Crystal, Space group, Functional, Nearest neighbours (V–C) [Å], Nearest neighbours (Sc–C) [Å], Nearest neighbours (Zn–Zn) [Å]
Sc2V4Zn3C3, C2/c, r2SCAN, 1.98, 2.30, 2.61